DFT results

| crystal | system | theory | remark | result |
|---|---|---|---|---|
| Si0.5Ge0.5(100)-(2×1), with one H on each dimer atom | reaction MoOCl4 → MoCl4* + O*, 1.22 nm² cell | r²SCAN+rVV10 | this method missed its lab check on barriers; a higher saddle may lie on the way; an electron probably moves on adsorption; one random arrangement of the alloy; other bonds change too | activation barrier from the adsorbed state 0.90 eV |
| clean W(110) | MoCl5 adsorbed on a full inhibitor layer of HCOOH (bound by HCOOH → CHO2* + ½ H2; 7.4 per nm²), 1.48 nm² periodic slab model | transition-state theory on optB88-vdW//r²SCAN+rVV10 | not checked against measurements; with estimated vibrations | log10 of the molecular desorption rate constant in s⁻¹ at 250 °C 1.3; log10 of the molecular desorption rate constant in s⁻¹ at 400 °C 5.2; log10 of the molecular desorption rate constant in s⁻¹ at 550 °C 7.6 |
| a-SiO2 slab with 4.1 surface OH per nm² | reaction O-H* + GaCl3 → O-GaCl2* + HCl at a full inhibitor layer of (dimethylamino)trimethylsilane (bound by SiMe3(NMe2) + H* → SiC3H9* + C2H7N; 2.8 per nm²), less one molecule per cell,, 1.45 nm² periodic slab model | rev-vdW-DF2//r²SCAN+rVV10 | not checked against measurements; one patch of a glass that a learned potential made; the slab has a lower form | transition-state energy relative to the separated reactants -0.01 eV; activation barrier from the adsorbed state 0.85 eV; ETS(inhibited) − ETS(uninhibited), each at its best site 0.34 eV; reaction energy before product desorption, relative to the separated reactants -0.37 eV; reaction energy from the separated reactants to the separated products 0.04 eV |
| model Ru native oxide: disordered RuO2 overlayer on Ru(0001), 3.8 OH per nm² | reaction Mo(NtBu)2(NMe2)2 → C12H29MoN4* + H* (by C-H scission; Mo(NtBu)2(NMe2)2 = bis(tert-butylimido)bis(dimethylamido)molybdenum), 1.57 nm² periodic slab model | RPBE//r²SCAN+rVV10 | r2SCAN+rVV10 missed its lab check on barriers; includes a change of the surface's moments; its electronic state is in doubt; one patch of a glass that a learned potential made | activation barrier from the adsorbed state 1.48 eV |
| clean Cu(111) | reaction Ru(EtCp)2 → Ru(EtCp)* + EtCp* (Ru(EtCp)2 = bis(ethylcyclopentadienyl)ruthenium) at a full inhibitor layer of 1,2,4-triazole (bound by triazole → C2H2N3* + ½ H2; 5.4 per nm²), less one molecule per cell,, 1.48 nm² periodic slab model | r²SCAN+rVV10 | not checked against measurements; a product has no bond to the surface, and might desorb; the inhibitors move aside, over an unknown barrier | reaction energy before product desorption, relative to the separated reactants 0.99 eV |
| hydroxylated hexagonal La2O3(0001), with 10.0 OH per nm² | reaction O-H* + MoO2Cl2 → O-MoOCl2(OH)*, 1.20 nm² cell | ωB97M-V//r²SCAN+rVV10 | r2SCAN+rVV10 missed its lab check on barriers; a higher saddle may lie on the way; other bonds change too; the saddle may be that of another motion; the slab has a lower form; the surface has many forms, and lower ones may exist | transition-state energy relative to the separated reactants -2.17 eV |
| clean Co(0001) | tetraisopropoxohafnium adsorbed, 1.47 nm² periodic slab model | r²SCAN+rVV10 | - | shortest adsorbate–surface Hf–Co distance (Hf of the adsorbate, Co of the surface) 2.56 Å; shortest adsorbate–surface O–Co distance (O of the adsorbate, Co of the surface) 2.10 Å; max. Δd/d0 of the molecule's Hf-O bonds on adsorption 14 %; Bader net charge of the adsorbate -0.18 e |
| bare Ru(0001) | reaction Ru(acac)3 → C15H20O6Ru* + H* (by C-H scission; Ru(acac)3 = tris(acetylacetonato)ruthenium) at a full inhibitor layer of aniline (bound by aniline → C6H6N* + ½ H2; 1.9 per nm²), 1.57 nm² cell, gas at 10 Pa | transition-state theory on r²SCAN+rVV10 | not checked against measurements; from a constrained structure, not a true saddle; the top may be a constrained point on the way into the layer; with estimated vibrations | activation energy of the reaction from the adsorbed state, from the local Arrhenius slope at 250 °C 0.46 eV; log₁₀ of the Arrhenius prefactor for the surface reaction starting from the adsorbed state, in s⁻¹, at 250 °C 12.1; log10(k/s⁻¹) from the adsorbed state at 250 °C 7.6; log10 of the back-reaction rate constant in s⁻¹ at 250 °C 4.0; log10 of the reaction probability per impingement at T = 250 °C -2.8 |
| hydroxylated rutile SnO2(110), with 4.7 terminal OH and 4.7 bridging OH per nm² | reaction O-H* + Ru(tmm)(CO)3 → O-Ru(CO)3(tmm·H)* (Ru(tmm)(CO)3 = tricarbonyl(trimethylenemethane)ruthenium) at a full inhibitor layer of (dimethylamino)trimethylsilane (bound by SiMe3(NMe2) + H* → SiC3H9* + C2H7N; 2.3 per nm²), 1.29 nm² cell, gas at 10 Pa | transition-state theory on r²SCAN+rVV10 | not checked against measurements; from a constrained structure, not a true saddle; other bonds change too; sensitive to the slab's thickness; with estimated vibrations | activation energy of the reaction from the adsorbed state, from the local Arrhenius slope at 250 °C 3.29 eV; log₁₀ of the Arrhenius prefactor for the surface reaction starting from the adsorbed state, in s⁻¹, at 250 °C 12.9; log10(k/s⁻¹) from the adsorbed state at 250 °C -18.8; log10 of the reaction probability per impingement at T = 250 °C -33.6 |
| a-HfO2 slab with 6.7 surface OH per nm² | reaction [C3H4F3S]* + Hf(NMe2)4 → NMe2* + [C3H4F3S]Hf(NMe2)3 (Hf(NMe2)4 = tetrakis(dimethylamido)hafnium) at a full inhibitor layer of CF3C2H4SH (bound by CF3C2H4SH + OH* → C3H4SF3* + H2O; 3.3 per nm²), in-plane cell area 1.19 nm², pressure of the gas 10 Pa | transition-state theory on HSE06-D3(BJ)//r²SCAN+rVV10 | not checked against measurements; from a constrained structure, not a true saddle; one patch of a glass that a learned potential made; with estimated vibrations | log10(k/s⁻¹) from the adsorbed state at 250 °C -11.7 |
| bare TiN(100) slab | reaction [C3H7O]* + MoO2Cl2 → Cl* + [C3H7O]MoO2Cl at a full inhibitor layer of isopropanol (bound by iPrOH → C3H7O* + ½ H2; 5.0 per nm²), in-plane cell area 1.78 nm², pressure of the gas 10 Pa | transition-state theory on r²SCAN+rVV10 | not checked against measurements; from a constrained structure, not a true saddle; its electronic state is in doubt; the adsorbed precursor is ionized, so this holds only at about one per cell; the products lie above the transition state; the top may be a constrained point on the way into the layer; with estimated vibrations | activation energy of the reaction from the adsorbed state, from the local Arrhenius slope at 400 °C 0.84 eV; log₁₀ of the Arrhenius prefactor for the surface reaction starting from the adsorbed state, in s⁻¹, at 400 °C 10.9; log10(k/s⁻¹) from the adsorbed state at 400 °C 4.6 |
| amorphous Si3N4 with 4.3 NH2 and 4.3 NH per 100 Å² of surface | reaction N-H* + Ru(EtCp)2 → N-Ru(EtCp)* + EtCpH (Ru(EtCp)2 = bis(ethylcyclopentadienyl)ruthenium) at a full inhibitor layer of phenol (bound by phenol → C6H5O* + H*; 1.7 per nm²), less one molecule per cell,, in-plane cell area 1.16 nm², pressure of the gas 10 Pa | transition-state theory on r²SCAN+rVV10 | not checked against measurements; its edge-sharing tetrahedra may be unusually reactive; one patch of a glass that a learned potential made; the slab has a lower form; with estimated vibrations | Arrhenius desorption energy E_des of the gaseous product, T = 250 °C 1.31 eV; log10 A (s⁻¹) for desorption of the gaseous product at 250 °C 18.4; common logarithm of k_des in s⁻¹ for the volatile product at 250 °C 5.8 |
| hydroxylated monoclinic ZrO2(-111), with 4.5 bridging OH per nm², carrying the product of O-H* + Ru(cymene)(chd) → O-Ru(cymene)(chd·H)* | reaction Ru(cymene)(chd·H)* + H2 → RuH(cymene)* + chd·H2, 1.33 nm² cell | optB88-vdW//r²SCAN+rVV10 | not checked against measurements | reaction energy before product desorption, relative to the separated reactants 0.41 eV; reaction energy from the separated reactants to the separated products 1.51 eV; E_des of the gaseous product 1.10 eV |
| bare NiSi(010), in the setting Pnma, whose b is the shortest axis | reaction Hf(NMe2)4 → Hf(NMe2)3* + NMe2* (Hf(NMe2)4 = tetrakis(dimethylamido)hafnium) at a full inhibitor layer of butanethiol (bound by BuSH → C4H9S* + H*; 4.4 per nm²), 1.13 nm² cell | r²SCAN+rVV10 | not checked against measurements; crowded by its periodic images; from a constrained structure, not a true saddle; the slab has a lower form | activation barrier from the adsorbed state 4.81 eV |
| amorphous Ta2O5 with 4.7 OH per nm², functionalized through O-H* + Ru(dmpd)2 → O-Ru(dmpd)* + Hdmpd, dmpd = dimethylpentadienyl | reaction Ru(dmpd)* + H2 → RuH(dmpd)* + H* (with that H on an atom that held the fragment), 1.27 nm² periodic slab model | r²SCAN+rVV10 | not checked against measurements; a lower path may exist; an unconfirmed saddle; one patch of a glass that a learned potential made; the adsorbed and transition states count from slightly different forms of the surface; the precursor's own reaction is doubtful; the slab has a lower form | activation barrier from the adsorbed state 1.12 eV |
| distorted cubic TaN(100), bare | reaction Ta(NMe2)5 → Ta(NMe2)4* + NMe2* (Ta(NMe2)5 = pentakis(dimethylamido)tantalum) at a full inhibitor layer of bis(dimethylamino)dimethylsilane (bound by SiMe2(NMe2)2 → SiC4H12N* + C2H6N*; 1.3 per nm²), in-plane cell area 1.54 nm², pressure of the gas 10 Pa | transition-state theory on r²SCAN+rVV10 | not checked against measurements; from a constrained structure, not a true saddle; its electronic state is in doubt; the ideal slab's distortion is peculiar to this cell; with estimated vibrations | activation energy of the reaction from the adsorbed state, from the local Arrhenius slope at 250 °C 1.36 eV; log₁₀ of the Arrhenius prefactor for the surface reaction starting from the adsorbed state, in s⁻¹, at 250 °C 10.2; log10(k/s⁻¹) from the adsorbed state at 250 °C -2.8; log10(r_fwd / s⁻¹) per site at 250 °C, reverse reaction neglected -10.9 |
| clean Rh(111) | reaction MoOCl4 → MoCl4* + O*, 0.99 nm² periodic slab model | r²SCAN+rVV10 | this method missed its lab check on barriers; a lower path may exist; a lower, reacted state exists; r2SCAN+rVV10's magnetism here may be an artefact | activation barrier from the adsorbed state 0.86 eV |